DFT results

Calculations on BaSrZr2O6 (Amm2) ((001) in-plane biaxial strain of +1%, no out-of-plane cell relaxation) with rigid-ion Morse (force field) (remark: doubtful) yield an energy relative to the unstrained structure of 3.749 meV/atom and a mean in-plane normal stress in the tension-positive convention of 4.012 GPa.
With r2SCAN, we obtain for a two-dimensional structure of GeBi2Te4 (strained +3% along both in-plane axes) an ionization potential of 5.55 eV.
Calculations on Mg3ZnO4 (Cmmm) with PBE yield a relative energy taking the C2/m atomic ordering with 42% unlike-species pairs as zero of 0.860 meV/atom.
With RPBE, we obtain for Cs2TlNiF6 (Fm-3m) (at 10 GPa) a density of states within about 0.2 eV of the Fermi energy of 0.253 states/eV per atom, a spin polarization near E_F of -63.74 % and a maximum site-projected spin moment of 1.387 μ_B.